DFT results

orthorhombic CsHgSbSe$_2$S [No. 36] / DFT (LDA) (remark: doubtful: the cell and its end members may not have kept one structure) / mixing energy relative to CsHgSbSe$_3$ and CsHgSbS$_3$ in the Cmc21 structure 9.644 meV atom⁻¹